PBEsol on rescaled r²SCAN geometries run on Ru2Al3 (I4/mmm), free-standing 0.22 nm thick (110) film, 1 atomic layer finished: DOS at E_F = 0.670 states/(eV atom)
DFT (PBEsol) run on Rh (Fm-3m), silver atoms randomly occupying rhodium lattice sites, defect-to-lattice-site ratio 2.9:100 finished: DOS at E_F = 1.2 states/(eV atom)
RPBE on rescaled r²SCAN geometries run on Ta2N (P-3m1), unsupported (10-10) film with a thickness of 0.44 nm, made, 5 atomic planes thick, tantalum outermost on each side, initially 0.89 Å from the tantalum plane beneath finished: DOS at E_F = 1.05 states/(eV atom)
LDA on PBEsol geometries run on AlIr (Pm-3m), magnesium atoms randomly occupying aluminum lattice sites, 24% of Al sites, equivalent to 11.8 per 100 total lattice sites finished: DOS at E_F = 0.13 states/(eV atom)